{"formula": "short-circuited TiN(111)/Al0.67Sc0.33N(0001)/TiN(111) capacitor with a wurtzite film and Ti-terminated electrodes", "case": "8 cation planes thick, ordered alloy with zigzag chains of the rarer cation, rock-salt TiN strained to fit the film, single domain, with Mg in place of all the outermost cations at its top interface", "xc": "PBEsol with a finer k-mesh on r2SCAN+rVV10 geometries", "remark": "not checked against measurements; the electrode is strained by up to 5.6%; an interface reacted", "[E(P↑) − E(P↓)]/A [J m-2]": 0.11}
{"formula": "a shorted capacitor of polar (Pca21) Hf0.5Zr0.5O2 (111) between Ir(111) electrodes", "case": "6 cation planes thick, ordered alloy, fcc Ir strained to fit the film, abrupt single-domain model, polarization counted from cubic fluorite, with 1/2 N added for each outermost cation at its top interface", "xc": "PBEsol with a finer k-mesh on r2SCAN+rVV10 geometries", "remark": "not checked against measurements", "[E(P↑) − E(P↓)]/A [J m-2]": -0.12}